DFT results

Hf2ZrC2 (R-3m)
functional: GGA-PBEsol
density of states within about 0.2 eV of the Fermi level: 0.448 states/eV per atom
shear modulus (Hill average): 80.33 GPa
Young's modulus (Hill average): 206.8 GPa
elastic constant C11: 375.4 GPa
elastic constant C12: 81.56 GPa
elastic constant C13: 63.59 GPa

Co4PtNi (#191), at p = 6 GPa
functional: r2SCAN meta-GGA
density of states within about 0.2 eV of the Fermi level: 0.738 states/eV per atom
spin polarisation near the Fermi level: -65.19 %
largest spin moment on one atom: 2.077 μB